Formula; Space group; Case; Theory; Remark; Log10 of the equilibrium pairing constant (the pairs' concentration over the product of the lone atoms', all per host atom, in dilute solution at 100 °C); Log10 of the equilibrium pairing constant (the pairs' concentration over the product of the lone atoms', all per host atom, in dilute solution at 400 °C)
Cu; Fm-3m; Ta-O pair (Ta on Cu's site and interstitial O), 108-site supercell; PBEsol on rescaled r²SCAN geometries; "not checked against measurements; only an order of magnitude, with no vibrational entropy"; 14.2; 8.2